Calculations on the band of the O-H stretch of weakly hydrogen-bonded OH bonded to two Zn (one mode per cell) at the reacting site after the step O-AlCl2* + H2O → O-AlCl(OH)* + HCl (earlier: AlCl3 monomer binds at O-H and loses Cl as HCl) on amorphous InGaZnO4 with 6.9 OH per nm² (1.2 nm² cell) with r²SCAN+rVV10 (remark: one small patch, and a learned potential made the glass; the product may have lower forms) yield an average length of the stretching bonds of 0.966 Å and a H···O H-bond distance of 2.30 Å.
With r²SCAN+rVV10, we obtain for the band of the O-H stretch of hydrogen-bonded OH bonded to Si (mixed with the O-H stretch of hydrogen-bonded OH bonded to Ge; the lower in wavenumber of 2 such; one mode per cell) at the reacting site before the step Ge-O-H* + Hf(NMe2)4 → Ge-O-Hf(NMe2)3* + HNMe2 (earlier: GeCl4 binds at O-H and loses Cl as HCl, then H2O replaces the grafted group's Cl with OH, releasing HCl (three times)) on α-cristobalite SiO2(101) with 4.9 single silanols per nm² (1.6 nm² cell) an average length of the stretching bonds of 0.981 Å, a k∥ (Cartesian, interatomic, along the bond) of 40.8 eV/Å², a band composition (share of the assigned motion) of 75 % and a H···O H-bond distance of 1.83 Å.
Calculations on the band of the symmetric Mo-C stretch of C bonded to three Mo, O and W (mixed with the symmetric Mo-O stretch of O bonded to C and three Mo; the lower in wavenumber of 2 such; one mode per cell) at the reacting site after the step W(CO)6 → W(CO)5* + CO* on clean Mo(110) (1.1 nm² surface cell) with r²SCAN+rVV10 (remark: the product may have lower forms) yield an average length of the stretching bonds of 2.326 Å, a k∥ (Cartesian, interatomic, along the bond) of 3.7 eV/Å² and a band composition (share of the assigned motion) of 30 %.
Calculations on the band of the Si-O stretch of OH bonded to Si (one mode per cell) on fully OH-passivated Si(111) (one group on each first-layer atom) (1.2 nm² surface cell) with DFT-PBEsol (remark: an idealized termination) yield an average length of the stretching bonds of 1.680 Å.
Calculations on the band of the C-H stretch of CH bonded to two C and two W (mixed with the C-H stretch of CH bonded to two C and W; 2 modes per cell) at the reacting site after the step RuCp2 → Ru(C5H5)* + C5H5* on clean W(110) (1.1 nm² surface cell) with r²SCAN+rVV10 (remark: the product may have lower forms) yield an average length of the stretching bonds of 1.084 Å and a k∥ (Cartesian, interatomic, along the bond) of 32.7 eV/Å².
Calculations on the band of the La-O stretch of O bonded to Hf and three La (mixed with the La-O stretch of OH bonded to three La; the lower in wavenumber of 2 such; one mode per cell) at the reacting site after the step O-H* + O-HfCl3* → (O)2HfCl2* + HCl (earlier: HfCl4 binds at O-H and loses Cl as HCl) on hydroxylated hexagonal La2O3(0001), with 10.0 OH per nm² (1.2 nm² cell) with r²SCAN+rVV10 (remark: one of several forms of this termination; the product may have lower forms) yield an average length of the stretching bonds of 2.573 Å and a k∥ (Cartesian, interatomic, along the bond) of 0.8 eV/Å².
Calculations on the band of the symmetric Hf-O stretch of OH bonded to two Hf (2 modes per cell) at the reacting site after the step O-H* + HfCl4 → O-HfCl3* + HCl on a-HfO2 terminated by OH at an areal density of 6.7 nm⁻² (1.2 nm² surface cell) with rev-vdW-DF2 (remark: one small patch, and a learned potential made the glass; the product may have lower forms) yield an average length of the stretching bonds of 2.142 Å.
Calculations on the band of the symmetric N-C stretch of CH3 bonded to N (one mode per cell) at the reacting site after the step SiMe3(NMe2) → SiMe3* + NMe2* on bare MgO(100) (1.4 nm² surface cell) with rev-vdW-DF2 (remark: the product may have lower forms) yield an average length of the stretching bonds of 1.441 Å.
With rev-vdW-DF2, we obtain for the band of the antisymmetric Si-C stretch of CH3 bonded to Si (mixed with the rock of CH3 bonded to Si; 2 modes per cell) at the reacting site after the step SiMe3(NMe2) → SiMe3* + NMe2* on (0001)-oriented α-Al2O3 with a bare surface (1.4 nm² surface cell) (remark: other bonds also changed, which the equation doesn't show; the product may have lower forms) an average length of the stretching bonds of 1.875 Å.
Calculations on the band of the symmetric B-H stretch of BH2 bonded to Si (one mode per cell) at the reacting site after the step BH3(g) → BH2* + H* (at the two atoms of one dimer (bare Si and bare Si)) on clean Si0.25Ge0.75(001)-2×1 (2.5 nm² cell) with rev-vdW-DF2 (remark: the product may have lower forms) yield an average length of the stretching bonds of 1.202 Å.
Calculations on the band of the antisymmetric C-H stretch of CH2 bonded to C and Ir (one mode per cell) at the reacting site after the step Pt(MeCp)Me3 → C9H15Pt* + H* (Pt(MeCp)Me3 dissociates at a C-H bond of the ring's methyl) on clean Ir(111) (1.0 nm² surface cell) with DFT-PBEsol (remark: the product may have lower forms) yield an average length of the stretching bonds of 1.099 Å.
Calculations on the band of the antisymmetric N-H stretch of weakly hydrogen-bonded NH2 bonded to Si (mixed with the symmetric N-H stretch of hydrogen-bonded NH2 bonded to Si; one mode per cell) at the reacting site before the step N-H* + HfCl4 → N-HfCl3* + HCl on a-Si3N4 surface (4.3 NH2 nm⁻², 4.3 NH nm⁻²) (1.2 nm² surface cell) with DFT-PBEsol (remark: one small patch, and a learned potential made the glass) yield an average length of the stretching bonds of 1.029 Å.
With r²SCAN+rVV10, we obtain for the band of the C-C stretch of CH bonded to two C and Pt (mixed with the bend of CH bonded to two C and Pt; C-C stretch of CH3 bonded to C; the 3rd highest in wavenumber of 3 such; one mode per cell) at the reacting site after the step Pt(MeCp)Me3 → Pt(MeCp)Me2* + Me* on Ru(0001), with a quarter layer of O in hcp hollows (2×2) (1.0 nm² surface cell) (remark: the product may have lower forms) an average length of the stretching bonds of 1.423 Å, a k∥ (Cartesian, interatomic, along the bond) of 27.7 eV/Å² and a band composition (share of the assigned motion) of 39 %.
With rev-vdW-DF2, we obtain for the band of the antisymmetric Mo-O stretch of O bonded to Mo (mixed with the Si-O stretch of O bonded to Mo and Si; one mode per cell) at the reacting site after the step O-H* + MoO2Cl2 → O-MoO2Cl* + HCl on 4H-SiC(0001), with one OH on each top Si atom (1.0 nm² cell) (remark: an idealized termination; the product may have lower forms) an average length of the stretching bonds of 1.697 Å.
With rev-vdW-DF2, we obtain for the band of the symmetric Mo-O stretch of O bonded to Mo (one mode per cell) at the reacting site after the step O-H* + MoO2Cl2 → O-MoO2Cl* + HCl on GaAs(110), with one OH on each top Ga and one H on each top As (1.4 nm² cell) (remark: the product may have lower forms) an average length of the stretching bonds of 1.716 Å.